{"formula": "NbWMoS6", "sg": "P3m1", "case": "neutral S-on-W antisite defect, pure-element reservoirs, 36-atom supercell", "xc": "MACE-MPA-0 (machine-learned potential)", "remark": "doubtful: it includes the strain energy of another functional's geometry", "energy of formation [eV]": 5.44}
{"formula": "Pt6Pd5Ga", "sg": "Immm", "case": "(001) surface, 11.7 Å film", "xc": "LDA", "density of states N(E) averaged over approximately EF ± 0.2 eV [states/eV per atom]": 1.394}
{"formula": "HfZrTiPtAu2Al3", "sg": "Pm", "xc": "LAK", "density of states N(E) averaged over approximately EF ± 0.4 eV [states/eV per atom]": 0.387}
{"formula": "Co2AlSi2", "sg": "P-3m1", "case": "W-for-Co substitution, substituted fraction x = 1/12", "xc": "r²SCAN+SOC", "density of states N(E) averaged over approximately EF ± 0.4 eV [states/eV per atom]": 0.382}
{"formula": "lutetium disilicate", "sg": "C2/m", "case": "Ir-for-Lu substitution, substituted fraction x = 1/6", "xc": "HSE06", "unit cell dimension a [angstrom]": 6.705, "unit-cell parameter b [angstrom]": 8.749, "unit-cell parameter c [angstrom]": 4.705, "mean dopant-site bond length (CN = 6) [angstrom]": 2.084, "ΔV_atom/V_atom [%]": -2.653}
{"formula": "InGa5Te3Se3", "case": "neutral Se-on-Te antisite defect (site 1 of 3) in a sheet, 36 atoms per supercell", "xc": "HSE06", "EA [eV]": 3.39}
{"formula": "Ca3ZnAl3Ge2", "sg": "P-62m", "case": "neutral Al-on-Ge antisite defect, 27 atoms per supercell", "xc": "r2SCAN", "density of states N(E) averaged over approximately EF ± 0.4 eV [states/eV per atom]": 0.281}
{"formula": "Hf3InN", "sg": "Cmcm", "case": "Si-for-In substitution, substituted fraction x = 1/6", "xc": "HSE12s", "density of states N(E) averaged over approximately EF ± 0.4 eV [states/eV per atom]": 0.389}